DFT results

1. near-interfacial V_O in an amorphous HfO$_2$/In$_2$O$_3$ bilayer, both layers amorphous, distance to interface 1 = 0.6 Å, in a-In$_2$O$_3$, nearest neighbors 1 × Hf, 2 × In: HISS (remark: one site in one model; the glass itself may hold the carrier; a lower state of another sort isn't counted; a lower structure may be missing; the same calculation in HSE06 missed its lab check) +2/0 CTL referenced to the VBM of amorphous In$_2$O$_3$ 2.96 eV